Computed values

According to r2SCAN with HSE06 band edges, a Li-on-Zn substitution (LiZn) in barium zinc fluoride (BaZnF₄) in Cmc2₁ (at the defect's most favorable μ limit) (remark: further charges may be stable) has a ΔEf(q = 0) with the Fermi energy at the VBM of 0.48 eV.

At the r²SCAN level, recoil-free γ-ray resonance absorption by iridium-193 in Ba₃CaIr₂O₉ in C2/c shows an electric quadrupole splitting at the iridium nucleus of 3.23 mm/s, a principal EFG component Vzz at the Ir site of 21.0 ×10²¹ V/m² and an asymmetry parameter η of the Ir EFG tensor of 0.03.

According to r²SCAN, recoil-free γ-ray resonance absorption by gold-197 in SrMg₂AuSn in I4mm has an electric quadrupole splitting at the gold nucleus of -1.45 mm/s, a principal EFG component Vzz at the Au site of -13.6 ×10²¹ V/m² and an asymmetry parameter η of the Au EFG tensor of 0.00.

At the r²SCAN level, BaB₂S₃O₁₃ in Pnma (at 300 kelvin) shows a frequency below which phonons contribute 90% of κL of 416 cm^-1.

At the r²SCAN level, lithium calcium aluminum fluoride (LiCaAlF₆) in P3̄1c shows a Frohlich coupling strength for holes of 22.9.

According to r²SCAN, LaScIrO6 in P-31c has a principal EFG component Vzz at the Ir site of -0.50 ×10²¹ V/m², an asymmetry parameter η of the Ir EFG tensor of 0.42, an Ir quadrupolar coupling constant CQ (absolute value) of 9.79 MHz and a frequency of the uppermost Ir NQR line of 5.04 MHz.

According to r2SCAN + spin-orbit coupling, MnIr4CuGa2 in P4/mmm has a magnetocrystalline anisotropy K of 0.34 MJ/m³ and a MCA energy of 0.23 meV per magnetic atom.

According to r²SCAN, Sr₆NiIn₂ in P2₁/c has an In quadrupolar coupling constant CQ (absolute value) of 151 MHz and a frequency of the uppermost In NQR line of 23.3 MHz.

At the r²SCAN level, recoil-free γ-ray resonance absorption by gold-197 in Sc₅IrAu₂ in Pbam shows an electric quadrupole splitting at the gold nucleus of -3.44 mm/s, a principal EFG component Vzz at the Au site of -30.3 ×10²¹ V/m² and an asymmetry parameter η of the Au EFG tensor of 0.67.

At the r2SCAN with HSE06 band edges level, a W-on-Ca antisite (WCa) in double perovskite tricalcium tungstate (crystallographic site 2a located at 0, 0, 0) shows an ε(1+/0) − Ev of 4.27 eV, an Ec − ε(1+/0) of 0.41 eV, an ε(0/1−) − Ev of 4.39 eV, an Ec − ε(0/1−) of 0.29 eV, an ε(1−/2−) − Ev of 4.58 eV and an Ec − ε(1−/2−) of 0.10 eV.

At the r2SCAN + spin-orbit coupling level, TiBi in P6₃/mmc shows a magnetocrystalline anisotropy K of 0.13 MJ/m³ and a MCA energy of 0.038 meV per magnetic atom.

At the r2SCAN+rVV10 level, RuAl(110)/LiAlO₂(100) (remark: this method failed a lab check: a work of adhesion's change between two substrates) shows a reversible work per unit area to separate the interface into two free surfaces of 0.99 J m-2, a work of adhesion Wad (at most 2γ_metal) of 0.99 J m-2 and an equilibrium contact angle of 129 °.

At the r2SCAN+rVV10 shifted to the HSE06 gap level, NpCl₂F₅ in P1̄ shows a refractive index in the long-wavelength limit of 1.73, a high-frequency relative permittivity of 3.02, a refractive index at 589 nm of 1.79, a static electronic birefringence of 0.258, a Δn(589 nm) of 0.335 and an E_onset (direct absorption, α = 1/μm) of 2.63 eV.

According to DD-RSH-CAM, the H interstitial (Hᵢ) in Na₂AuSb in Cmcm has an ε(1+/1−) − Ev of 0.67 eV and an Ec − ε(1+/1−) of 0.13 eV.

At the HSE06 + spin-orbit coupling level, the GaAsP (P fraction 0.0625)/InAlP (In fraction 0.4375) heterojunction, coherently strained to (001)-oriented GaAs shows a band offset CBM(In₀.₄₃₇₅Al₀.₅₆₂₅P) − CBM(GaAs₀.₉₃₇₅P₀.₀₆₂₅) of 0.119 eV.

According to r2SCAN+rVV10 with HSE06 band edges, the O self-interstitial (Oᵢ) in PdGeO₄ in C2/m (Δμ from equilibrium with the host's decomposition products) has a ΔEf(q = +2) with the Fermi energy at the VBM of 0.33 eV and a ΔEf(q = +1) with the Fermi energy at the VBM of 0.80 eV.

At the r²SCAN level, Cu4NiS4 in I-42m shows a paramagnetic Curie temperature θp of -41 K.

At the r2SCAN + spin-orbit coupling level, La2Fe2Ga2C in C2/m shows an orbital moment of Fe with magnetisation in the [0.71 0 1] direction of 0.046 Bohr magnetons and an orbital magnetic moment of iron with spins along the b axis of 0.039 Bohr magnetons.

At the r2SCAN+rVV10 level, C₁₈H₁₅F₄IrNO in P1̄ shows an Ir quadrupolar coupling constant CQ (absolute value) of 498 MHz, a frequency of the uppermost Ir NQR line of 259 MHz and an asymmetry parameter η of the O EFG tensor of 0.24.

At the HSE06 level, K₃Li₂TlF₉ in P3̄m1 shows a theoretical band gap of 0.26 eV.

According to GW (G0W0 from r2SCAN), orthorhombic iron(II) disulfide has a theoretical band gap of 1.47 eV.

According to r²SCAN, SrBi2Al2O7 in R32 has an rms atomic displacement of strontium per Cartesian direction at 298 K of 0.098 Å, an rms atomic displacement of bismuth per Cartesian direction at 298 K of 0.097 Å, an rms atomic displacement of aluminum per Cartesian direction at 298 K of 0.091 Å and an rms atomic displacement of oxygen per Cartesian direction at 298 K of 0.126 Å.

According to HSE06 + spin-orbit coupling, valence-band holes in half-Heusler TiPtSn has a S (900 K, doping 1e+18 cm⁻³) of 692 μV K⁻¹, a S (900 K, doping 1e+19 cm⁻³) of 570 μV K⁻¹, a S (900 K, doping 1e+20 cm⁻³) of 374 μV K⁻¹ and a S (900 K, doping 1e+21 cm⁻³) of 190 μV K⁻¹.

At the r²SCAN level, VN on ZnSe(110) shows a γ_int of 1.19 J m-2.

At the r2SCAN+rVV10 level, a rhombohedral Te₄O₉(0001)/cubic InSb(111)A stack shows an interface dipole potential of -0.39 eV.

According to r2SCAN with HSE06 band edges, a Mg-on-Ca substitution (MgCa) in calcium fluoride (CaF₂) in Pnma (at the defect's most favorable μ limit) (remark: further charges may be stable) has a ΔHf (EF = E_VBM + Eg/2) of 0.81 eV.

At the r2SCAN+U level, TlCr₂OsO₈ in Cmmm shows a principal EFG component Vzz at the Os site of 23.6 ×10²¹ V/m², an asymmetry parameter η of the Os EFG tensor of 0.26, an Os quadrupolar coupling constant CQ (absolute value) of 491 MHz and a frequency of the uppermost Os NQR line of 248 MHz.

At the r2SCAN + spin-orbit coupling level, Ca₂Ta₂VO₈ in C2/c shows an orbital moment of V with magnetisation in the [−0.38 0 1] direction of -0.048 Bohr magnetons.

At the r²SCAN level, FeInIrO₆ in P3̄1c shows a paramagnetic Curie temperature θp of -403 K.

According to r2SCAN + spin-orbit coupling, Sc2CoCuSn2 in P3m1 has a magnetocrystalline anisotropy K of 0.16 MJ/m³ and a MCA energy of 0.11 meV per magnetic atom.

At the r2SCAN with HSE06's shift level, glassy AsTeSe (atomic ratio As:Te:Se = 21:64:15) shows a theoretical E_Tauc of 0.942 eV and a refractive index at 1550 nm of 3.696.

According to r2SCAN + spin-orbit coupling, Co₃Pt₁₂Cu in P4/mmm has a magnetocrystalline anisotropy K of 0.52 MJ/m³, a MCA energy of 0.25 meV per magnetic atom, a magnetic anisotropy field HK of 2.7 T, a hardness parameter κ of 1.67 and an upper bound on (BH)_max of 46 kJ/m³.